Within HSE06 on r²SCAN geometries, a Zn atom (bonded to 4 O and 1 H; to 5 O without the defect; 1.79 Å from the defect) at an O vacancy holding one H (charge +1; as H on metal; the missing O was bonded to 1 In, 1 Ga and 2 Zn; nearest metals Zn at 1.9 Å, Zn at 1.9 Å, In at 2.2 Å, Ga at 2.5 Å and Ga at 3.6 Å) in amorphous In-Ga-Zn oxide (In:Ga:Zn = 1:4:1) (remark: such values missed their lab check; a learned potential made the glass) is found to have a nuclear quadrupole coupling constant C_Q of ⁶⁷Zn of -20.1 MHz. Within RPBE on r²SCAN geometries, Be migration by the vacancy mechanism in W2C (P-31m) (on W's site, paired with a vacancy of W) (remark: not checked against measurements) is found to have an E_b(solute–vacancy), with E_b > 0 for attraction of 0.11 eV. An ordered monolayer of the thiol C11H24OS (R-SH → RS* + ½ H2, R = 11-hydroxyundecyl) on bare Au(111) (4.58 molecules per nm², 1 per cell) was studied in optB88-vdW on rev-vdW-DF2 geometries (remark: this kind of calculation missed its lab check; without the metal adatoms that real thiolates bind; such changes were mostly too negative; noisy by about 0.05 eV; without the herringbone reconstruction), where its WF shift vs. uncoated substrate equals -1.90 eV. The band of the O-C stretch of CH2 bonded to C and O (the highest in wavenumber of 3 such; one mode per cell) at the reacting site after the step O-H* + Hf(OEt)4 → O-Hf(OEt)3* + EtOH on (101) surface of α-cristobalite SiO2 with 4.9 Q³ silanols/nm² (1.6 nm² cell) was studied in PBEsol (remark: not checked against measurements; the product may have lower forms), where its absolute IR intensity A per cell (E-field perpendicular to the surface) equals 75 km/mol. Intact adsorbed RuCpEt(CO)2 on hydroxylated monoclinic HfO2 (-111) facet with 2.3 terminal OH and 2.3 μ-OH groups per nm² (coverage 0.76 per nm²) was studied in r²SCAN on r²SCAN+rVV10 geometries, where its change in vacuum level on adsorption (after minus before) equals -0.67 eV. Sb_2 cluster adsorbed on Ag(111) (lowest flat-lying form) was studied in r²SCAN+rVV10, where its d_min(Sb-Sb) in the cluster equals 2.84 angstrom, its distance to the nearest surface Ag atom equals 2.75 angstrom, its cluster net charge from Bader analysis equals 0.08 e, its Hirshfeld-partitioned net spin moment on the supported cluster equals 0.0 μ_B and its adhesion energy relative to the free cluster frozen in its supported geometry (positive = bound) equals 3.58 eV. The reaction N-SiH(NMe2)2* + NH2 → N-SiH(NMe2)(NMeCH2)* + NH3 (hydrogen abstraction by a radical; following N-H* + SiH(NMe2)3 → N-SiH(NMe2)2* + HNMe2; the grafted Si is bonded to one NH of the surface) on β-Si3N4(0001) with 6.0 NH2 and 6.0 NH per nm² (1.50 nm² cell) was studied in transition-state theory on HSE06-D3(BJ)//r²SCAN+rVV10 (remark: not checked against measurements; a lower path may exist), where its log10 of the reaction rate per free site (s⁻¹) from the gas phase at 1 Torr and 100 °C equals 3.7, its log10 of the reaction rate per free site (s⁻¹) from the gas phase at 1 Torr and 200 °C equals 3.6, its log10 of the reaction rate per free site (s⁻¹) from the gas phase at 1 Torr and 300 °C equals 3.6 and its log10 of the reaction rate per free site (s⁻¹) from the gas phase at 1 Torr and 400 °C equals 3.6. Within r²SCAN+rVV10, polar orthorhombic (Pca21) HfO2 with Be on 3.12% of the cation sites and compensating vacancies on 1.56% of the O sites ((001) film at +2% biaxial strain, one quasi-random Hf31BeO63 cell, uniform polarization reversal with oxygen crossing the cation planes, through Pbcm) is found to have a volume per cation at the transition state of 32.69 Å³ and a calculated electronic band gap (at the transition state) of 3.50 eV. A Be(In)-N(P) pair in indium(III) phosphide (charge +2, Cs symmetry, local vibrational mode: the highest of 9 found about its light atoms, shared by the defect's Be and N) was studied in r2SCAN, where its isotopic shift in harmonic frequency on replacing the defect's ¹⁴N with ¹⁵N equals -21.7 cm⁻¹. Within PBEsol on r²SCAN geometries, vacancy-assisted titanium migration in palladium silicide (P-62m) (on Pd's site, paired with a vacancy of Pd) is found to have a magnetic moment of Ti at the transition state of 0 μ_B. Within PBEsol on r²SCAN geometries, vanadium in place of an palladium atom in amorphous Pd80Si20 (mean over sites) (remark: the same calculation in r2SCAN missed its lab check; a learned potential made the glass; some hops differ from the host atom's; only 2 sites gave a value; sites were chosen for an easy hop of the host's atom) is found to have a vacancy-mechanism activation energy referenced to Pd self-diffusion, ΔE_m − E_b with E_b positive for attraction of 0.11 eV. Mn interstitial at the perfect screw dislocation in silicon (Fd-3m) (Burgers vector 1/2⟨110⟩, line along ⟨110⟩, core structure: glide set, reconstructed with a double period, one defect per 15.4 Å of line) was studied in dielectric-dependent r²SCAN hybrid on r²SCAN geometries (remark: the same calculation in r2SCAN missed its lab check; the clean core has a lower form, which was corrected for), where its binding energy to the dislocation in charge state +1 (positive = attractive) equals 0.93 eV. Within r²SCAN ΔSCF on r²SCAN+rVV10 geometries, a C atom (bonded to H, O and 2 C) of intact adsorbed AlMe2(OiPr) on clean GaN(10-10) (coverage 1.01 per nm²) (remark: not checked against measurements; at best metastable, as a reacted form is lower) is found to have a C 1s XPS chemical shift vs. C bonded to H, O and 2 C in gaseous dimethylaluminium isopropoxide of -0.54 eV, an initial-state part of the C 1s shift (relative to C bonded to H, O and 2 C in gaseous AlMe2(OiPr)) of 0.71 eV and a ΔE_FS, final-state contribution to the C 1s BE shift relative to C bonded to H, O and 2 C in gaseous DMAI of -1.25 eV. An O atom (bonded to 1 In, 1 Ga and 2 Zn; 3.57 Å from the defect) at an O vacancy (charge +2; the missing O was bonded to 2 In and 2 Zn; nearest metals Zn at 2.3 Å, In at 2.3 Å, In at 2.4 Å, Zn at 2.9 Å and Zn at 3.2 Å) in amorphous 1:1:2 indium-gallium-zinc oxide was studied in r2SCAN (remark: not checked against measurements; a learned potential made the glass; includes a lasting rearrangement of the glass; without the cell's charged background, about 0.2 eV higher per unit of positive charge; with the core hole its sign may differ), where its ΔE_B(O 1s, initial state) with respect to the pristine-film O average equals 0.03 eV and its defect-induced initial-state shift in the O 1s binding energy of the same atom equals -0.03 eV. Within r2SCAN, H_O-doped TiO2 anatase (I41/amd) at 1.56% O-site occupancy (9.1×10^20 cm^-3) (periodic array of neutral dopants, at the undoped r2SCAN lattice) (remark: the same calculation in HSE06 missed its lab check) is found to have a relative shift in the optical (conductivity) effective mass caused by the spin–orbit interaction (undoped host, rigid-band model, matched electron concentration) of 0.0 %. Within r²SCAN ΔSCF on r²SCAN+rVV10 geometries, a surface Ti atom (bonded to 5 N, and to S of the adsorbate; level with the adsorbate-free surface's top heavy atom; one of 2 alike) beside the adsorbed product of the step H2S → SH* + H* (H2S dissociates at a bond to H) on clean TiN(100) (coverage 0.86 per nm²) (remark: its lab check passed, but had no case like this; the product may have lower forms) is found to have a ΔBE(Ti 2p3/2) vs. the substrate peak of 0.31 eV, a Ti 2p3/2 core-level shift excluding final-state screening, relative to the same line of the substrate of 0.43 eV and a final-state (screening) contribution to the Ti 2p3/2 binding energy shift from the substrate line of -0.12 eV. In–N bond cleavage in InF2(H2O)-NHIn(OH)2(H2O) (a cluster model of InN) by HF2⁻ in aqueous solution (3 further explicit waters, etchant at 1 mol/L, a path on which the metal first binds the new group) was studied in LC-ωPBE-D3(BJ)/SMD//B3LYP-D4 (remark: this method missed its lab check; includes the metal's uptake of water; the metal may hold too few waters; forms with a further bridge, which can be much lower, were left out), where its free energy of the pre-reaction complex with respect to the isolated reactants at 25 °C equals -51.9 kJ mol⁻¹, its relative Gibbs free energy of TS1 (In-F bond making, In-O bond breaking, 25 °C, separated reactants = 0) equals -20.9 kJ mol⁻¹, its G_rel of the intermediate after coordination of a new non-water ligand to the metal and before bond cleavage (25 °C, reference: separated reactants) equals -64.3 kJ mol⁻¹, its ΔG‡ of the second TS (In–N scission with H transfer, 25 °C) measured from the separated reactants equals 6.6 kJ mol⁻¹ and its ΔG(separated reactants → product complex) at 25 °C equals -79.1 kJ mol⁻¹. Within r²SCAN ΔSCF on r²SCAN+rVV10 geometries, an O atom (in C5HF6O2; bonded to C, and to Y of the surface; one of 2 alike) of reacted hexafluoroacetylacetone (enol) (split into C5HF6O2 (on Y) and H (on O)) on hydroxylated (111) surface of bixbyite-type Y2O3 with a bridging OH coverage of 3.1 nm⁻² (coverage 0.52 per nm²) (remark: its lab check passed, but had no case like this; other products may be lower; less sure, as electrons probably drifted into a level that the hole pulls down) is found to have a binding energy E_b of the oxygen 1s level with respect to the vacuum level of the surface without adsorbates (calibrated to one measured line) of 536.23 eV, a ΔBE(O 1s) vs. the substrate peak of 3.34 eV and a final-state (screening) contribution to the O 1s binding energy shift from the substrate line of 0.81 eV. Vacancy-assisted rhenium migration in ruthenium aluminide (Pm-3m) (on Al's site, paired with a vacancy of Al) was studied in RPBE on r²SCAN geometries (remark: not checked against measurements; the vacancy wasn't relaxed in its final electronic state; in the lowest pair an atom of Ru has filled the Al vacancy and left its own site empty), where its E_b(solute–vacancy), with E_b > 0 for attraction equals 0.14 eV. the second transition state in the aqueous cleavage of the Si-O bond of Si(CH3)2-O in the ring Si(CH3)2O(SiH2O)2 (a cluster model of a low-k organosilicate) by HF2⁻ (3 further explicit waters, etchant at 1 mol/L, associative path; at this point: Si-O breaks and H transfer) was studied in B3LYP-D4/C-PCM, where its r(Si–O_leaving) equals 2.236 angstrom and its imaginary-mode frequency ν_i (magnitude) equals 113 cm⁻¹. Within HSE06 on r²SCAN geometries, an O atom (bonded to 3 In and 1 Zn at 1.94 to 2.44 Å) in amorphous 2:1:3 indium-gallium-zinc oxide (defect-free, quenched sample 7) (remark: such values missed their lab check; a learned potential made the glass) is found to have an oxygen-17 quadrupolar coupling C_Q of 4.45 MHz. An O vacancy with one H 2.5 Å away (charge 0; as H on metal; the missing O was bonded to 1 In, 1 Ga and 2 Zn; the metals nearest to the vacant site are Ga at 1.8 Å, Zn at 2.1 Å, In at 2.4 Å, Zn at 2.5 Å and Ga at 3.3 Å) in amorphous 1:1:4 indium-gallium-zinc oxide was studied in LAK on r²SCAN geometries (remark: not checked against measurements; a learned potential made the glass; this form is never the stable one in HSE06), where its root-mean-square width of the entire electron spin resonance spectrum arising from indium, gallium and hydrogen hyperfine interactions equals 72.4 mT, its standard deviation of the complete electron paramagnetic resonance line shape from hyperfine coupling to all indium, gallium and hydrogen nuclei but the single largest contributor equals 8.2 mT and its spin PR (fraction of the ~160-atom supercell) equals 0.044. C on N's site next to a vacancy of Al in wurtzite AlN (P63mc) (net spin 1 μB at charge -1 and 0 μB at charge -2) was studied in HSE06 (remark: one charge is never the lowest (negative U); from an extrapolated curve; such barriers missed their lab check, and real ones can be far lower), where its classical hole capture barrier at charge -2 from the configuration coordinate diagram equals 2.05 eV. Within ωB97M-V/SMD//B3LYP-D4, the aqueous cleavage of the B-O bond of BF2-OSi(OH)3 (a cluster model of borosilicate glass) by HO2⁻ (keeping its O-O bond) (3 further explicit waters, etchant at 1 mol/L, associative path) (remark: this method missed its lab check; rough, as its top isn't a saddle) is found to have a contribution of the gas-phase electronic energy to Δ‡G at T = 25 °C of 110.4 kJ mol⁻¹, a ΔΔG‡_solv (continuum model, 25 °C) of 13.0 kJ mol⁻¹, a zero-point vibrational energy (ZPVE) contribution to the Gibbs energy of activation at 25 °C of -9.5 kJ mol⁻¹, a thermal enthalpy correction to ΔG‡ (excluding ZPE) at 25 °C of 1.3 kJ mol⁻¹ and an entropy correction (-TΔS) to the Gibbs activation energy at 25 °C of -4.4 kJ mol⁻¹.